Crystal  Symmetry  System  Functional  Remark  Result
D019 Co3Mo  #194  +1% biaxial strain in the (0001) plane, other dimensions held  PBEsol  -  total magnetic moment per atom 0.20 μ_B/atom
Au2Cl8CsK  #5  +4.5% shear strain between [010] and [001]  PBEsol  doubtful  direction-averaged hole mass m_h (harmonic mean) 6.109 m0
BrI2Ti  #40  +1% uniaxial strain along [010]  rVV10  doubtful: the k-mesh, or the interpolation on it, may be too coarse  total magnetic moment per atom 0.04 μ_B/atom
O6Sn2Zr  #162  -  rigid-ion Morse (force field)  -  second-order elastic constant C44 159.0 GPa; polycrystalline Poisson's ratio ν (Hill average) 0.269; longitudinal sound velocity v_l (polycrystalline) 7.706 km s⁻¹; speed of sound (shear waves, polycrystal) 4.330 km s⁻¹; θ_D from elastic constants 625.3 K
TaPt4Al5  P4/mmm  -  PET-OMat-S (machine-learned potential)  -  mean atomic volume 15.1 Å³/atom
O8SSeTe2  #8  +0.5% uniaxial strain along [010]  GW (G₀W₀@r2SCAN)  -  computed minimum direct energy gap 4.738 eV
GaScAl2N4  I-4m2  -  r²SCAN  -  mean atomic volume 9.4 Å³/atom
Ge2NbNi  #129  spins alternating (100) planes  PBEsol  -  mean atomic volume 14.6 Å³/atom